According to r2SCAN+rVV10 with HSE06 band edges, P42/mnm GeO2(101) on Pmc21 AlInN2(010) [wurtzite (10-10)], fit 3 has a valence band offset (GeO₂ relative to AlInN₂) of -1.25 eV and a conduction band offset (GeO₂ relative to AlInN₂) of -0.0135 eV.
According to r2SCAN+rVV10, the cubic SrTiO₃ (110)/monoclinic Ca₃WO₆ (010) interface has a work of separation per unit area of 2.56 J/m^2, a shortest interatomic distance across the interface of 1.85 Å and an interface dipole Δ of 0.272 eV.